formula, space group, theory, remark, result
FeRh6Ga5, Cmmm, r²SCAN, -, maximum local moment m_max 3.38 Bohr magnetons; μ_0M 0.00 T; magnitude of the spin polarisation P at the Fermi energy 0.00 %; energy gain of the FM state over the most stable alternative spin configuration -28 meV per magnetic atom
cubic FeIr3, No. 221, r²SCAN, -, maximum local moment m_max 3.21 Bohr magnetons; μ_0M 0.00 T; magnitude of the spin polarisation P at the Fermi energy 0.00 %; energy gain of the FM state over the most stable alternative spin configuration -53 meV per magnetic atom
Ca8Cr7AsF40, P-1, r2SCAN+U, the magnetic order is undecided, maximum local moment m_max 2.38 Bohr magnetons; μ_0M 0.04 T; energy gain of the FM state over the most stable alternative spin configuration -1 meV per magnetic atom
triclinic Gd2W4O15, No. 2, r²SCAN, the magnetic order is undecided, maximum local moment m_max 6.88 Bohr magnetons; μ_0M 0.00 T; energy gain of the FM state over the most stable alternative spin configuration 0.0 meV per magnetic atom
monoclinic Al7W8TcO32, No. 8, r2SCAN+U, the magnetic order is undecided, maximum local moment m_max 1.53 Bohr magnetons; μ_0M 0.05 T; energy gain of the FM state over the most stable alternative spin configuration 0.0 meV per magnetic atom
orthorhombic UNb2O7, No. 63, r²SCAN, the magnetic order is undecided, maximum local moment m_max 1.58 Bohr magnetons; μ_0M 0.18 T; magnitude of the spin polarisation P at the Fermi energy 57 %; energy gain of the FM state over the most stable alternative spin configuration 1 meV per magnetic atom
rhombohedral ordered NiSn0.9375Si0.0625O3, No. 146, r2SCAN+U, -, maximum local moment m_max 1.72 Bohr magnetons; μ_0M 0.00 T; energy gain of the FM state over the most stable alternative spin configuration -2 meV per magnetic atom
triclinic WSb3C8N8H20F24, No. 1, r2SCAN+rVV10, the magnetic order is undecided, maximum local moment m_max 0.43 Bohr magnetons; μ_0M 0.02 T; energy gain of the FM state over the most stable alternative spin configuration 0.0 meV per magnetic atom